Crystal & Space group & Case & Theory & Result & experimental value \\
\hline
zinc-blende ZnSe & - & - & GW (G0W0@PBE) & calculated smallest direct gap 2.112 eV & band gap = 2.7 eV (p-type) \\
GaAlAsSb & P3m1 & +3.6% shear strain between [1-100] and [0001] & PET-OMAD-S (machine-learned potential) & energy relative to the unstrained cell 2.740 meV/atom; shear stress 0.939 GPa & - \\
MoWS2Se2 & P-6m2 & - & LDA & hole mass (harmonic mean over directions) 0.759 m_e & - \\
ZnGeTi2O6 & R3 & - & GGA-PBE & volume 11.4 Å³/atom & - \\